We ran GGA-PBEsol on BiSn2Cd2As3 (C2) (remark: without LO-TO splitting) and found that its highest Γ-point phonon frequency is 214 cm-1.